DFT results

The (131) surface of Co1 Fe2 Nb2 Si1 (space group Cmcm) was studied in DFT (r2SCAN), where its γ_surf equals 2.7 J/m².

Within r²SCAN+U, the (11-23) surface of Pb2HfO4 (space group R-3m) (remark: perhaps lowered by a distortion) is found to have a γ_surf of 0.1 J/m².

Within DFT (r2SCAN), the (12-32) surface of Ca3Ta4O12F2 (space group R-3m) is found to have a γ_surf of 1.3 J/m².

The (010) surface of As2 Ir2 Se1 Te1 (space group P21) was studied in r²SCAN+rVV10, where its γ_surf equals 1.5 J/m².